DFT results

Q: What does AM05 give for NbRu3O8 (C2/m) (+2% biaxial strain in the (001) plane)?
A: The density of states within about 0.4 eV of the Fermi level is 0.721 states/eV per atom.

Q: What does r2SCAN meta-GGA give for GaSb (Pa3̄) (-0.8% (111) biaxial strain)?
A: The density of states within about 0.4 eV of the Fermi level is 0.137 states/eV per atom, the energy relative to the unstrained cell is 1.343 meV/atom and the mean in-plane stress, positive in tension is -0.937 GPa.

Q: What does DFT (PBEsol) give for AgAl₈IrPt₄ (P2/m)?
A: The density of states within about 0.4 eV of the Fermi level is 0.262 states/eV per atom, the shear modulus (Hill average) is 69.91 GPa, the Young's modulus (Hill average) is 183.8 GPa, the Poisson's ratio (Hill average) is 0.314, the longitudinal speed of sound in a polycrystal is 5.088 km/s and the transverse speed of sound in a polycrystal is 2.648 km/s.

Q: What does vdW-DF3-opt1 give for Al₈Ga₄La₂PdPt (I4/mmm)?
A: The density of states within about 0.4 eV of the Fermi level is 0.229 states/eV per atom.

Task: estimate the vdW-DF2 result for rock-salt BiLu.
Answer: density of states within about 0.4 eV of the Fermi level 0.150 states/eV per atom

Q: What does r2SCAN meta-GGA give for Al₆Ga₂Mn (P6̄)?
A: The density of states within about 0.4 eV of the Fermi level is 0.322 states/eV per atom and the energy relative to the P-62m order with 0% unlike pairs is 68.30 meV/atom.

Task: estimate the HSE12s result for Co₂Pt₅Zr (I4/mmm) (magnetic ordering: ferromagnetic).
Answer: density of states within about 0.4 eV of the Fermi level 0.287 states/eV per atom, spin polarisation near the Fermi level -1.08 % and largest spin moment on one atom 2.586 μB

Q: What does TASK give for CdS₃Sn₂ (Cmmm)?
A: The density of states within about 0.4 eV of the Fermi level is 0.072 states/eV per atom.

Q: What does r2SCAN+D3(BJ) give for Mo2Se3Te (P-1) (P-1 order with 46% unlike pairs)?
A: The density of states within about 0.4 eV of the Fermi level is 0.263 states/eV per atom and the energy relative to the Pm order is 38.23 meV/atom.

Q: What does DFT (PBEsol) give for Mn₃Pd₁₂V (P4/mmm)?
A: The density of states within about 0.4 eV of the Fermi level is 0.930 states/eV per atom, the spin polarisation near the Fermi level is 12.71 % and the largest spin moment on one atom is 3.852 μB.

Task: estimate the r2SCAN-L result for BiPd₅ (Cmme) (uniaxially strained by +2.25% along [100], zero transverse strain).
Answer: density of states within about 0.4 eV of the Fermi level 0.788 states/eV per atom

Q: What does DFT-LDA give for Co₆Ga₄LiZn (I4/mmm) (-0.5% (100) biaxial strain)?
A: The density of states within about 0.4 eV of the Fermi level is 0.938 states/eV per atom.

Q: What does DFT (PBEsol) give for HfZr2Mg3 (I4/mmm) (-3% biaxial strain in the (110) plane)?
A: The density of states within about 0.4 eV of the Fermi level is 0.782 states/eV per atom, the energy relative to the unstrained cell is 4.434 meV/atom and the mean in-plane stress, positive in tension is -0.949 GPa.

Q: What does DFT (PBEsol) give for Nb₃O₉Pb₂Sn (Cmmm) (+1.12% shear deformation between [100] and [001])?
A: The density of states within about 0.4 eV of the Fermi level is 0.360 states/eV per atom, the energy relative to the unstrained cell is 0.077 meV/atom and the shear stress is 0.195 GPa.

Task: estimate the DFT (PBEsol) result for Bi₂CoCu₄Pt₅ (Cm).
Answer: density of states within about 0.4 eV of the Fermi level 0.628 states/eV per atom, spin polarisation near the Fermi level -36.31 % and largest spin moment on one atom 1.736 μB

Task: estimate the DFT (PBEsol) result for CrLaO₄ (I4₁/a) (in the unit cell of LaMoO₄).
Answer: density of states within about 0.4 eV of the Fermi level 0.392 states/eV per atom, spin polarisation near the Fermi level 95.71 % and largest spin moment on one atom 0.741 μB

Q: What does r2SCAN+rVV10 give for C₁₀H₆Cl₂AuI₄N₂ (P1̄) ((001) plane strained biaxially by -3%, remaining dimensions unchanged)?
A: The density of states within about 0.4 eV of the Fermi level is 0.113 states/eV per atom.

Q: What does r2SCAN meta-GGA give for Al₇CoCu₆ (P2/m) (+0.75% (001) biaxial strain) (remark: doubtful: the k-mesh, or the interpolation on it, may be too coarse)?
A: The density of states within about 0.4 eV of the Fermi level is 0.243 states/eV per atom.

Q: What does r2SCAN+rVV10 give for Li14MnCuO9 (P3) (remark: doubtful: the run may have ended in a false, metastable or unconverged electronic or spin state)?
A: The density of states within about 0.4 eV of the Fermi level is 0.292 states/eV per atom, the spin polarisation near the Fermi level is -5.68 % and the largest spin moment on one atom is 3.600 μB.

Q: What does r2SCAN meta-GGA give for In₂Pt₃ (P6₃/mmc) (+5.4% shear deformation between [0001] and [112̄0])?
A: The density of states within about 0.4 eV of the Fermi level is 0.216 states/eV per atom, the energy relative to the unstrained cell is 7.384 meV/atom and the shear stress is 2.295 GPa.

Task: estimate the HSE12s result for NbTaTi₁₀ (C2/m) (+2.4% (001) biaxial strain).
Answer: density of states within about 0.4 eV of the Fermi level 1.127 states/eV per atom

Q: What does r2SCAN meta-GGA give for Magnéli phase O₁₇Ti₉ (+2% (010) biaxial strain)?
A: The density of states within about 0.4 eV of the Fermi level is 0.542 states/eV per atom, the energy relative to the unstrained cell is 9.297 meV/atom and the mean in-plane stress, positive in tension is 6.786 GPa.

Q: What does r2SCAN meta-GGA give for CoFeGaV (P4₂22) (remark: doubtful: the cells may be in different spin or electronic states, so their differences needn't come from the stated change)?
A: The density of states within about 0.4 eV of the Fermi level is 0.727 states/eV per atom, the spin polarisation near the Fermi level is -7.24 %, the largest spin moment on one atom is 2.121 μB and the energy relative to the F-43m order is -8.682 meV/atom.

Task: estimate the DFT (PBEsol) result for Al₂Cd₅ (C2/c) (remark: doubtful).
Answer: density of states within about 0.4 eV of the Fermi level 0.355 states/eV per atom

Task: estimate the r2SCAN+SOC result for AuC₄Nb₈Sn₃ (Imm2) (pressure: 3 GPa).
Answer: density of states within about 0.4 eV of the Fermi level 0.478 states/eV per atom

Q: What does DFT (PBEsol) give for Co₂Ta (I4₁/amd)?
A: The density of states within about 0.4 eV of the Fermi level is 0.640 states/eV per atom.

Task: estimate the optPBE-vdW result for BiGeSe₂Y₄ (Imma) ((001) plane strained biaxially by -3%, remaining dimensions unchanged).
Answer: density of states within about 0.4 eV of the Fermi level 0.282 states/eV per atom

Q: What does rev-vdW-DF2 give for Cr₂P (Pnma)?
A: The density of states within about 0.4 eV of the Fermi level is 1.061 states/eV per atom, the spin polarisation near the Fermi level is 0.99 % and the largest spin moment on one atom is 1.053 μB.

Q: What does HSE06 hybrid DFT give for AlCd₂GaHf₂Ti₂ (Pmm2)?
A: The density of states within about 0.4 eV of the Fermi level is 0.611 states/eV per atom.

Q: What does WC give for WMo2TaO8 (P2/m) (+3.38% shear strain between [100] and [001])?
A: The density of states within about 0.4 eV of the Fermi level is 0.429 states/eV per atom.

Task: estimate the DFT-LDA result for AlCoPtTi (P4₂22).
Answer: density of states within about 0.4 eV of the Fermi level 0.929 states/eV per atom

Q: What does DFT (PBEsol) give for Ge₄HgIr₈Li₃ (I4/mmm) (remark: doubtful)?
A: The density of states within about 0.4 eV of the Fermi level is 0.259 states/eV per atom.